At the r2SCAN level, tetragonal PbLa2O2 (lead lanthanum oxide) in I4/mmm shows a ρ of 7.06 g/cm3, an E_hull (compound itself excluded from the hull) of -48 meV per atom, a cohesive energy per atom of 6.03 eV atom⁻¹ and a Fermi-level density of states of 0.29 per eV per atom.
At the r2SCAN level, Chevrel phase Mo6ErS8 shows a ρ of 6.12 g/cm3, an E_hull (compound itself excluded from the hull) of -18 meV per atom and a Fermi-level density of states of 0.37 per eV per atom.
According to r2SCAN, CsSnSe3 in P-1 has a ρ of 4.46 g/cm3, an E_hull (compound itself excluded from the hull) of -19 meV per atom and a cohesive energy per atom of 3.12 eV atom⁻¹. Measurements on it find a density of 4.762 g/cm³ (triclinic, single crystal, X-ray density).
At the r2SCAN level, tetragonal Zn2SiSe4 in I-42m shows a ρ of 4.69 g/cm3, an E_hull (compound itself excluded from the hull) of 12 meV per atom and a cohesive energy per atom of 3.23 eV atom⁻¹.